r2SCAN run on 4H-SiC, beryllium-scandium pair (Be_Si–Sc_Si), in its lowest form at each charge (remark: not checked against measurements) finished: P_min (q = 0), lowest principal value of the elastic dipole tensor P_ij (P > 0 for expansion) = -3.2 eV, intermediate principal elastic dipole component, charge 0 (sign convention: positive = expansive) = 11.5 eV, elastic dipole tensor, max. principal value (q = 0, > 0 for expansion) = 20.3 eV